Simulation summary

Crystal  Case  Functional  Remark  E_seg relative to a substitutional site in bulk Ir (negative if bound) [eV]
S solute atom at the [001] symmetric tilt Σ5 (210) grain boundary in face-centred cubic Ir  substituting on the most compressed Ir site, one solute atom per 0.83 nm²  DFT-r2SCAN  this method missed its lab check  -0.27